| compound | symmetry | method | result |
|---|---|---|---|
| BaCu₂Sb₂ | I4/mmm | r2SCAN | charge-current spin polarization Pj (majority spin positive) 0.0 %; ħω_p (minimum over directions) 1.62 eV; ħω_p (largest principal component) 4.39 eV; resistivity scaling figure of merit ρ0 × λ 29.3 10⁻¹⁶ Ω m²; resistivity × electron MFP, best axis 21.6 10⁻¹⁶ Ω m²; resistivity times electron mean free path along the axis where the product is largest 105.8 10⁻¹⁶ Ω m² |
| ScGaO3 | R3c | r2SCAN | modulus of rigidity (G) 83 GPa; Young modulus 219 GPa |
| LiGeTaO₅ | Cc | at 0 K, r2SCAN | max. clamped EO coefficient rij 21.05 pm/V; clamped n³r along the optimal direction 164.0 pm/V; maximum ratio of clamped n³r to the dielectric constant in the field direction 5.68 pm/V |
| LiBiSe2 | Fd-3m | G0W0 with spin-orbit coupling | calculated Eg 1.57 eV |
| Ge₂SiC₃ | Cmc2₁ | r2SCAN | effective mass of electrons 0.33 mₑ |
| Ba₃H₄I₂ | P3m1 | HSE06 | calculated Eg 3.14 eV |
| LiScIrAl | F4̄3m | linear response in PBEsol | electron-phonon interaction constant λ 0.42 |
| FeAuSe₂ | I4̄2d | r2SCAN | theoretical density 7.25 g/cm^3; cohesive energy Ec 3.47 eV atom⁻¹ |